Calculated properties

Cu3 S4 Sb1 (P-43m), -1% isotropic strain within the (110) plane / WC / density of states N(E) averaged over approximately E_F ± 0.2 eV: 0.189 states/eV per atom
hcp Al (P63/mmc), +0.8% uniaxial strain along [0001] / DFT-PBEsol / density of states N(E) averaged over approximately E_F ± 0.2 eV: 0.426 states/eV per atom / ⟨v_F⟩: 14.65 10⁵ m/s
Li1 Nb1 Pt2 (P4/mmm), +2% isotropic strain within the (001) plane / DFT-HSE06 / density of states N(E) averaged over approximately E_F ± 0.2 eV: 0.423 states/eV per atom / ⟨v_F⟩: 7.843 10⁵ m/s
Co2 Ga3 Mg2 (C2/m), +2% isotropic strain within the (001) plane / DFT-PBEsol / density of states N(E) averaged over approximately E_F ± 0.2 eV: 0.602 states/eV per atom / strain energy per atom: 4.154 meV atom⁻¹ / average of the two in-plane principal stresses (tension taken as positive): 2.174 GPa
Ta2SiSeTe (P3m1), -2% uniaxial strain along [1-100] / r2SCAN+D3(BJ) / density of states N(E) averaged over approximately E_F ± 0.2 eV: 0.249 states/eV per atom / strain energy per atom: 3.936 meV atom⁻¹ / axial stress under uniaxial loading (tensile positive): -2.982 GPa
Cu1 La2 Ni1 Si4 (Amm2), +2.4% isotropic strain within the (001) plane / vdW-DF3-opt2 / density of states N(E) averaged over approximately E_F ± 0.2 eV: 0.316 states/eV per atom
C5 Ti1 V4 (R-3m), -2% isotropic strain within the (0001) plane / DFT-r2SCAN / density of states N(E) averaged over approximately E_F ± 0.2 eV: 0.407 states/eV per atom / strain energy per atom: 15.78 meV atom⁻¹ / average of the two in-plane principal stresses (tension taken as positive): -14.30 GPa
Al3 Au1 Ge2 In3 (P-62m), -1.2% isotropic strain within the (10-10) plane / rev-vdW-DF2 (remark: doubtful) / density of states N(E) averaged over approximately E_F ± 0.2 eV: 0.361 states/eV per atom
TiAgNiGa (F-43m) / LDA (VWN) / density of states N(E) averaged over approximately E_F ± 0.2 eV: 0.531 states/eV per atom / ⟨v_F⟩: 3.321 10⁵ m/s
Co1 Ta2 (I4/mcm), +1.6% [001] uniaxial strain / DFT-r2SCAN (remark: doubtful: the average over energy may be far from the value at the Fermi level itself, and can even change the other way) / density of states N(E) averaged over approximately E_F ± 0.2 eV: 0.863 states/eV per atom
Hf1 Ir3 (Pm-3m), pressure: 2 GPa / HISS+SOC / density of states N(E) averaged over approximately E_F ± 0.2 eV: 0.429 states/eV per atom / ⟨v_F⟩: 5.907 10⁵ m/s / isotropic shear modulus μ (Hill approximation): 201.7 GPa / isotropic Young's modulus in the Voigt–Reuss–Hill (VRH) scheme: 502.7 GPa / elastic stiffness c11: 516.4 GPa / elastic stiffness c12: 237.4 GPa
Co3 Cu4 Hf3 (P3m1), same cell size and shape as Ti3Co3Cu4 / DFT-r2SCAN / density of states N(E) averaged over approximately E_F ± 0.2 eV: 0.546 states/eV per atom / spin polarisation of the electronic states near the Fermi level: -30.59 % / maximum site-projected spin moment: 1.850 Bohr magnetons
Ag1 In4 Ti5 (P4/mmm) / WC / density of states N(E) averaged over approximately E_F ± 0.2 eV: 0.908 states/eV per atom
As4 Ga2 Sr3 (C2/m), +0.5% [010] uniaxial strain / AM05 / density of states N(E) averaged over approximately E_F ± 0.2 eV: 0.081 states/eV per atom
NiWP2 (P63/mmc) / DFT (LDA) / density of states N(E) averaged over approximately E_F ± 0.2 eV: 0.249 states/eV per atom
Ga1 Ti5 (Cmmm) / HISS / density of states N(E) averaged over approximately E_F ± 0.2 eV: 0.844 states/eV per atom / isotropic shear modulus μ (Hill approximation): 63.85 GPa / isotropic Young's modulus in the Voigt–Reuss–Hill (VRH) scheme: 164.8 GPa / Poisson's ratio from the Hill-averaged bulk and shear moduli: 0.291 / longitudinal wave velocity of the polycrystalline aggregate: 6.457 km/s / polycrystalline transverse sound velocity: 3.508 km/s
Ag4 Ba2 In1 Sn3 (P-4m2) / HSE03 / density of states N(E) averaged over approximately E_F ± 0.2 eV: 0.435 states/eV per atom
P1 Sc2 Se1 (Pmmn) / DFT-PBEsol / density of states N(E) averaged over approximately E_F ± 0.2 eV: 0.325 states/eV per atom
O6 Ru1 Sr3 (C2/m) / DFT-PBEsol / density of states N(E) averaged over approximately E_F ± 0.2 eV: 0.490 states/eV per atom / spin polarisation of the electronic states near the Fermi level: 93.39 % / maximum site-projected spin moment: 1.273 Bohr magnetons
Ag1 Hf1 Si2 (P4/nmm) / LAK / density of states N(E) averaged over approximately E_F ± 0.2 eV: 0.375 states/eV per atom
B2 Zr3 (P4/mbm) / DFT-r2SCAN / density of states N(E) averaged over approximately E_F ± 0.2 eV: 1.002 states/eV per atom
Nb1 Ni1 Si3 (Cmmm), +1.6% [001] uniaxial strain / r2SCAN+rVV10 / density of states N(E) averaged over approximately E_F ± 0.2 eV: 0.460 states/eV per atom / strain energy per atom: 2.327 meV atom⁻¹ / axial stress under uniaxial loading (tensile positive): 3.303 GPa
Au1 In1 Sc2 (P4/mmm) / DFT-HSE06 / density of states N(E) averaged over approximately E_F ± 0.2 eV: 0.495 states/eV per atom / ⟨v_F⟩: 5.319 10⁵ m/s / isotropic Young's modulus in the Voigt–Reuss–Hill (VRH) scheme: 87.56 GPa / elastic stiffness c11: 109.2 GPa / elastic stiffness c12: 73.34 GPa / elastic stiffness c13: 77.87 GPa
Fe1 Ni6 W1 (P4/mmm) / DFT (LDA) / density of states N(E) averaged over approximately E_F ± 0.2 eV: 1.246 states/eV per atom / spin polarisation of the electronic states near the Fermi level: -43.21 % / maximum site-projected spin moment: 2.850 Bohr magnetons
BaLa2Fe (R-3m) / DFT-r2SCAN / density of states N(E) averaged over approximately E_F ± 0.2 eV: 0.910 states/eV per atom / ⟨v_F⟩: 2.535 10⁵ m/s / elastic stiffness c11: 28.71 GPa / elastic stiffness c12: 21.61 GPa / elastic stiffness c13: 14.75 GPa / elastic stiffness c33: 23.93 GPa
TaVNi6 (Pmm2) / DFT-r2SCAN / density of states N(E) averaged over approximately E_F ± 0.2 eV: 0.722 states/eV per atom
Ag2 Au3 Mg1 Sr1 (C2) / DFT-PBEsol / density of states N(E) averaged over approximately E_F ± 0.2 eV: 0.342 states/eV per atom / isotropic shear modulus μ (Hill approximation): 28.52 GPa / isotropic Young's modulus in the Voigt–Reuss–Hill (VRH) scheme: 77.27 GPa / Poisson's ratio from the Hill-averaged bulk and shear moduli: 0.354 / longitudinal wave velocity of the polycrystalline aggregate: 3.384 km/s / polycrystalline transverse sound velocity: 1.607 km/s
MnFePtNi5 (Amm2) / HSEsol / density of states N(E) averaged over approximately E_F ± 0.2 eV: 0.160 states/eV per atom / spin polarisation of the electronic states near the Fermi level: 26.38 % / maximum site-projected spin moment: 3.950 Bohr magnetons
Au4 Ge1 (I4/m), same cell size and shape as Au4Sn / HISS+SOC / density of states N(E) averaged over approximately E_F ± 0.2 eV: 0.290 states/eV per atom
Pt2 Ta1 Ti1 (P4/mmm) / DFT-r2SCAN / density of states N(E) averaged over approximately E_F ± 0.2 eV: 1.043 states/eV per atom / ⟨v_F⟩: 4.391 10⁵ m/s
HfS2 (P63/mmc), on the lattice of TiS2 / rev-vdW-DF2 / density of states N(E) averaged over approximately E_F ± 0.2 eV: 0.138 states/eV per atom
Ru2 V3 (P4/mmm), +1% isotropic strain within the (110) plane / WC / density of states N(E) averaged over approximately E_F ± 0.2 eV: 1.189 states/eV per atom